Calculated properties

* isolated neutral Zr–Pb atom pair, lowest electronic state found, head-on collision, by centre-of-mass energy: scalar-relativistic r²SCAN (remark: not checked against measurements) minimum approach distance at an energy of 300 eV 0.992 Å, minimum approach distance at an energy of 1000 eV 0.741 Å, minimum approach distance at an energy of 3000 eV 0.538 Å
* isolated neutral Xe–Bi atom pair, lowest electronic state found, head-on collision, by centre-of-mass energy: scalar-relativistic ωB97M-V (remark: not checked against measurements) minimum approach distance at an energy of 300 eV 1.071 Å, minimum approach distance at an energy of 1000 eV 0.798 Å, minimum approach distance at an energy of 3000 eV 0.583 Å
* isolated neutral Cs–Ta atom pair, lowest electronic state found, head-on collision, by centre-of-mass energy: scalar-relativistic r²SCAN (remark: not checked against measurements; lacks spin-orbit coupling, which matters here) minimum approach distance at an energy of 1 eV 2.305 Å, minimum approach distance at an energy of 3 eV 2.128 Å, minimum approach distance at an energy of 10 eV 1.861 Å, minimum approach distance at an energy of 30 eV 1.591 Å, minimum approach distance at an energy of 100 eV 1.284 Å
* isolated neutral Ar–W atom pair, lowest electronic state found, head-on collision, by centre-of-mass energy: scalar-relativistic CCSD(T) (remark: not checked against measurements; lacks spin-orbit coupling, which matters here) minimum approach distance at an energy of 1 eV 2.306 Å, minimum approach distance at an energy of 3 eV 1.956 Å, minimum approach distance at an energy of 10 eV 1.658 Å, minimum approach distance at an energy of 30 eV 1.385 Å, minimum approach distance at an energy of 100 eV 1.083 Å
* isolated neutral K–Nb atom pair, lowest electronic state found, head-on collision, by centre-of-mass energy: scalar-relativistic CCSD(T) (remark: not checked against measurements; less sure, as one determinant describes the pair poorly) minimum approach distance at an energy of 1 eV 2.207 Å, minimum approach distance at an energy of 3 eV 1.942 Å
* isolated neutral B–Lu atom pair, lowest electronic state found, head-on collision, by centre-of-mass energy: scalar-relativistic r²SCAN (remark: not checked against measurements) minimum approach distance at an energy of 1000 eV 0.410 Å, minimum approach distance at an energy of 3000 eV 0.2674 Å
* an isolated pair of neutral B and Bi atoms, lowest electronic state found, head-on collision, by centre-of-mass energy: scalar-relativistic r²SCAN (remark: not checked against measurements; lacks spin-orbit coupling, which matters here) minimum approach distance at an energy of 1 eV 1.646 Å, minimum approach distance at an energy of 3 eV 1.551 Å, minimum approach distance at an energy of 10 eV 1.374 Å, minimum approach distance at an energy of 30 eV 1.150 Å, minimum approach distance at an energy of 100 eV 0.881 Å
* isolated neutral Al–Hf atom pair, lowest electronic state found, head-on collision, by centre-of-mass energy: scalar-relativistic Hartree-Fock (remark: not checked against measurements) minimum approach distance at an energy of 300 eV 0.777 Å, minimum approach distance at an energy of 1000 eV 0.548 Å, minimum approach distance at an energy of 3000 eV 0.3796 Å
* isolated neutral F–Os atom pair, lowest electronic state found, head-on collision, by centre-of-mass energy: scalar-relativistic PBE0 (remark: not checked against measurements) minimum approach distance at an energy of 300 eV 0.698 Å, minimum approach distance at an energy of 1000 eV 0.500 Å, minimum approach distance at an energy of 3000 eV 0.3413 Å
* an isolated pair of neutral Ge and Rb atoms, lowest electronic state found, head-on collision, by centre-of-mass energy: scalar-relativistic Hartree-Fock (remark: not checked against measurements) minimum approach distance at an energy of 1000 eV 0.613 Å, minimum approach distance at an energy of 3000 eV 0.4271 Å
* isolated neutral Li–Xe atom pair, lowest electronic state found, head-on collision, by centre-of-mass energy: scalar-relativistic r²SCAN (remark: not checked against measurements) minimum approach distance at an energy of 1000 eV 0.3426 Å, minimum approach distance at an energy of 3000 eV 0.2079 Å
* an isolated pair of neutral N and Zr atoms, lowest electronic state found, head-on collision, by centre-of-mass energy: scalar-relativistic CCSD(T) (remark: not checked against measurements) minimum approach distance at an energy of 1 eV 1.301 Å, minimum approach distance at an energy of 3 eV 1.262 Å, minimum approach distance at an energy of 10 eV 1.168 Å, minimum approach distance at an energy of 30 eV 1.024 Å, minimum approach distance at an energy of 300 eV 0.627 Å, minimum approach distance at an energy of 1000 eV 0.4159 Å